| Formula | Symmetry | Functional | Remark | Enthalpy of formation [eV/atom] |
|---|---|---|---|---|
| GaAl3P3N | Pmm2 | PET-OMAD-S (machine-learned potential) | - | -0.58 |
| Sc3Bi2 | R-3m | r²SCAN | - | -0.57 |
| CaCuRuSi2 | I-4m2 | HSE06 | - | -0.52 |
| trigonal La$_2$CN$_2$O$_2$ | P-3m1 | LDA | doubtful: it includes the strain energy of another functional's geometry | -2.35 |
| BaO4IBr | Aea2 | SevenNet-l3i5 (machine-learned potential) | - | -0.92 |
| monoclinic HfTi$_2$S$_6$ | C2/m | HSE06+D3(BJ) | - | -1.67 |
| monoclinic Ag$_2$Al$_2$Se$_3$Te | C2 | r2SCAN+D3(BJ) | doubtful: it includes the strain energy of another functional's geometry | -0.62 |
| trigonal HfZrSnC | P-3m1 | vdW-DF-cx | - | -0.90 |